DFT results

With PET-OMAD-S+D3(BJ) (machine-learned potential), we obtain for titanium(IV) oxide (TiO$_2$) in P3$_1$21 (-1% equibiaxial strain in (0001)) a strain energy per atom of 0.165 meV per atom and an average in-plane stress (tensile positive) of -0.180 GPa.
Calculations on CdZnCl2Br2 in Cm (+2% biaxial strain in the (100) plane) with PBE+D3(BJ) yield a strain energy per atom of 4.154 meV per atom and an average in-plane stress (tensile positive) of 1.424 GPa.
Calculations on ordered Ge$_{0.5}$Si$_{0.5}$O$_2$ in C222$_1$ (+1% equibiaxial strain in (010)) with MACE-MPA-0 (machine-learned potential) yield a strain energy per atom of 0.413 meV per atom and an average in-plane stress (tensile positive) of 0.421 GPa.
With EAM (force field), we obtain for Zr2Al in I4/mcm (-1% biaxial strain in the (001) plane) (remark: doubtful: it relaxed to a cell whose proportions differ from the given one's by over 8%) a strain energy per atom of 1.216 meV per atom and an average in-plane stress (tensile positive) of -0.916 GPa.
Calculations on Hf$_4$Si$_5$Ti$_4$ in Cmmm (+3% (001) biaxial strain, out-of-plane dimension fixed) with MACE-MPA-0 (machine-learned potential) (remark: doubtful: it relaxed to a cell whose proportions differ from the given one's by over 8%) yield a strain energy per atom of 21.83 meV per atom and an average in-plane stress (tensile positive) of 5.991 GPa.
Calculations on Cd$_3$Se$_2$Te in P3m1 (shear strain of +3.6% between the [1$\bar{1}$00] and [11$\bar{2}$0] directions) with PET-MAD-S 1.6 (machine-learned potential) yield a strain energy per atom of 1.967 meV per atom and a shear stress of 0.584 GPa.
With LDA, we obtain for GaNi$_6$Sn in P$\bar{6}$m2 (+1.2% equibiaxial strain in (0001)) a strain energy per atom of 3.365 meV per atom and an average in-plane stress (tensile positive) of 4.120 GPa.
With PET-OMAD-S (machine-learned potential), we obtain for a 2D sheet of Mo$_2$NbS$_5$Se$_3$W (strained -1% along both in-plane axes) a strain energy per atom of 2.717 meV per atom and a mean in-plane stress (σ$_{xx}$ + σ$_{yy}$)/2 (negative in compression) of -1.466 N/m.
With LDA, we obtain for buetschliite (C$_2$CaK$_2$O$_6$) (-3% (10$\bar{1}$0) biaxial strain, out-of-plane dimension fixed) a strain energy per atom of 11.59 meV per atom and an average in-plane stress (tensile positive) of -5.177 GPa.
Calculations on Cd$_2$O$_6$SnTi in R3 (-2% equibiaxial strain in (0001)) with PBEsol (remark: doubtful) yield a strain energy per atom of 9.962 meV per atom.
Calculations on AlCdInO$_4$ in R3m (+0.8% equibiaxial strain in (11$\bar{2}$0)) with PBEsol yield a strain energy per atom of 1.077 meV per atom and an average in-plane stress (tensile positive) of 1.938 GPa.
Calculations on germanium(IV) oxide (GeO$_2$) in Pccn (+4.5% (001) biaxial strain, out-of-plane dimension fixed) with PET-OMAD-S+D3(BJ) (machine-learned potential) yield a strain energy per atom of 36.18 meV per atom and an average in-plane stress (tensile positive) of 7.825 GPa.
With RPBE, we obtain for lithium indate (LiInO$_2$) in I4$_1$/amd (+2.4% (001) biaxial strain, out-of-plane dimension fixed) a strain energy per atom of 10.71 meV per atom and an average in-plane stress (tensile positive) of 5.503 GPa.
Calculations on ordered Sn$_{0.375}$Si$_{0.625}$ in P$\bar{4}$3m (ε_[111] = +2.4%, uniaxial) with r2SCAN yield a strain energy per atom of 5.951 meV per atom and an applied uniaxial stress (σ > 0 for tension) of 3.163 GPa.
Calculations on ordered Ga$_{0.75}$Al$_{0.25}$N in Pm (-3% (001) biaxial strain, out-of-plane dimension fixed) with PET-OMAD-S (machine-learned potential) yield a strain energy per atom of 29.66 meV per atom and an average in-plane stress (tensile positive) of -15.09 GPa.
Calculations on θ-tantalum(III) nitride (+1.2% equibiaxial strain in (0001)) with MACE-MPA-0 (machine-learned potential) yield a strain energy per atom of 8.105 meV per atom and an average in-plane stress (tensile positive) of 9.963 GPa.
Calculations on PbCl2-type calcium difluoride (ε_[010] = -3%, uniaxial) with r2SCAN yield a strain energy per atom of 4.277 meV per atom and an applied uniaxial stress (σ > 0 for tension) of -3.308 GPa.
Calculations on 24R-carborundum in R3m (+0.75% equibiaxial strain in (0001)) with Tersoff (force field) yield a strain energy per atom of 2.122 meV per atom and an average in-plane stress (tensile positive) of 4.431 GPa.
With WC, we obtain for a free-standing 2D crystal of GeBiSbTe4 (+1% biaxial strain in its plane) a strain energy per atom of 1.339 meV per atom and a mean in-plane stress (σ$_{xx}$ + σ$_{yy}$)/2 (negative in compression) of 1.078 N/m.
With PET-MAD-S 1.6 (machine-learned potential), we obtain for AgCu$_3$Ti$_4$ in Amm2 (-1% equibiaxial strain in (001)) a strain energy per atom of 1.364 meV per atom and an average in-plane stress (tensile positive) of -1.455 GPa.
With r2SCAN, we obtain for Al$_2$InP$_3$ in Pmm2 (+3% [010] uniaxial strain, lateral dimensions fixed) a strain energy per atom of 9.181 meV per atom and an applied uniaxial stress (σ > 0 for tension) of 4.353 GPa.
With PET-OMAD-S (machine-learned potential), we obtain for Pb$_6$Se$_7$Zn in R$\bar{3}$m (+3.6% [0001] uniaxial strain, lateral dimensions fixed) a strain energy per atom of 7.829 meV per atom and an applied uniaxial stress (σ > 0 for tension) of 2.583 GPa.
Calculations on rhombohedral sodium metaniobate in R3c (ε_[0001] = -1.5%, uniaxial) with vdW-DF2 yield a strain energy per atom of 1.992 meV per atom and an applied uniaxial stress (σ > 0 for tension) of -2.132 GPa.
With rigid-ion Morse (force field), we obtain for strontium tin oxide (SrSnO$_3$) in Imma (-0.75% equibiaxial strain in (001)) a strain energy per atom of 1.372 meV per atom and an average in-plane stress (tensile positive) of -2.229 GPa.
Calculations on MgZn5O6 in R3 (+2% biaxial strain in the (0001) plane) with MACE-MPA-0 (machine-learned potential) yield a strain energy per atom of 6.140 meV per atom and an average in-plane stress (tensile positive) of 3.843 GPa.
Calculations on O$_6$SnSr$_2$Ti in I4/m (ε_[001] = -0.75%, uniaxial) with LDA yield a strain energy per atom of 0.605 meV per atom and an applied uniaxial stress (σ > 0 for tension) of -2.128 GPa.
Calculations on ordered Sn$_{0.25}$Si$_{0.75}$O$_2$ in C2 (-1.5% equibiaxial strain in (001)) with PBEsol yield a strain energy per atom of 1.215 meV per atom and an average in-plane stress (tensile positive) of -0.467 GPa.
With r2SCAN, we obtain for In3P2As in Pmm2 (-2% biaxial strain in the (001) plane) a strain energy per atom of 6.145 meV per atom and an average in-plane stress (tensile positive) of -1.884 GPa.
With PET-OMAD-S (machine-learned potential), we obtain for Cd$_4$Hg$_2$SSe$_5$ in P3m1 (+1.6% (11$\bar{2}$0) biaxial strain, out-of-plane dimension fixed) a strain energy per atom of 4.942 meV per atom and an average in-plane stress (tensile positive) of 1.726 GPa.
With PET-OMat-S (machine-learned potential), we obtain for ordered InP$_{0.8}$Sb$_{0.2}$ in R3m (+2% equibiaxial strain in (11$\bar{2}$0)) a strain energy per atom of 7.203 meV per atom and an average in-plane stress (tensile positive) of 1.963 GPa.
Calculations on Sr2MnCoO6 in P4/mmm (-2% uniaxial strain along [110]) with SevenNet-l3i5 (machine-learned potential) yield a strain energy per atom of -4.680 meV per atom and an applied uniaxial stress (σ > 0 for tension) of 1.458 GPa.
Calculations on PdPt$_4$ in C2/m (-1% equibiaxial strain in (001)) with MACE-MPA-0 (machine-learned potential) yield a strain energy per atom of 2.264 meV per atom and an average in-plane stress (tensile positive) of -2.339 GPa.